rev-vdW-DF2 gives SiF₃/Pt(111) a net Bader charge on the adsorbate of 0.47 e, a work function change on adsorption (one adsorbate per 1.29 nm²) of 0.40 eV and a highest harmonic wavenumber of the adsorbate of 889 cm-1.
rev-vdW-DF2 gives SiH₃Cl adsorbed on Si-terminated Mo₃Si(110) precovered with 5.9 I per nm² (supercell area of 1.35 nm²) a net Bader charge on the adsorbate of -0.02 e, a work function change on adsorption of -0.04 eV and a highest harmonic wavenumber of the adsorbate of 2193 cm-1.
rev-vdW-DF2 gives NiCl on Al/Ni-terminated NiAl(110) in the presence of preadsorbed hydrogen (12.8 × 10¹⁴ atoms/cm²) (supercell area of 0.94 nm²) a net Bader charge on the adsorbate of -0.63 e, a work function change on adsorption of 0.23 eV and a highest harmonic wavenumber of the adsorbate of 332 cm-1.
rev-vdW-DF2 gives CN adsorbed on Al/Cu-terminated η2-CuAl(001) (axes b < c < a) a net Bader charge on the adsorbate of -1.06 e, a work function change on adsorption (one adsorbate per 1.23 nm²) of 0.20 eV and a highest harmonic wavenumber of the adsorbate of 1983 cm-1.
rev-vdW-DF2 predicts that AlCl3 adsorbed on Al-terminated Al3Ti(110) precovered with 3.6 N(CH3)2 per nm² (1.4 nm² cell) has a net Bader charge on the adsorbate of -1.36 e, a work function change on adsorption of 0.63 eV and a highest harmonic wavenumber of the adsorbate of 415 cm-1.
rev-vdW-DF2 gives CH₃O on CO-precovered Mo(110) (7.1 CO/nm²) (supercell area of 1.12 nm²) a net Bader charge on the adsorbate of -0.51 e, a work function change on adsorption of -0.46 eV and a highest harmonic wavenumber of the adsorbate of 3089 cm-1.
rev-vdW-DF2 predicts that O2 adsorbed on Ru(10-15) precovered with 2.2 tmm per nm² (1.35 nm² cell, tmm: trimethylenemethane) (remark: the layer rearranges into a lower form than its reference; an adsorbed state may be short-lived; it may split as it lands; the search may have missed a lower arrangement of the layer) has a net Bader charge on the adsorbate of -0.86 e, a work function change on adsorption of 0.30 eV and a highest harmonic wavenumber of the adsorbate of 549 cm-1.
rev-vdW-DF2 predicts that Ni(iPr-dad) adsorbed on Ni/Si-terminated NiSi(010) (axes b < a < c) (iPr-dad: 1,4-diisopropyl-1,4-diazabutadiene) (remark: the surface itself rearranges) has a net Bader charge on the adsorbate of -1.44 e, a work function change on adsorption (one adsorbate per 1.73 nm²) of -0.77 eV and a highest harmonic wavenumber of the adsorbate of 3067 cm-1.